1. low-density amorphous structure of InGaZnO4 at 5.24 grams per cubic centimetre, O atom (bonded to 2 In and 1 Zn at 1.97 to 2.16 Å), defect-free, melt-quenched sample 2: r2SCAN with semicore states (remark: such values missed their lab check; a learned potential made the glass) ¹⁷O C_Q -5.95 MHz